Crystal & Symmetry & Functional & Result & expt. \\
\hline
Ba₂AlTaO₆ (barium aluminum tantalum oxide) & P4/mmm, #123 & MACE-MPA-0 (machine-learned potential) & volume 13.4 Å³ per atom & - \\
bridgmanite (MgSiO₃) & - & DFT-LDA & energy of formation -3.08 eV per atom & formation enthalpy = -1450 kJ/mol (perovskite, 298 K) \\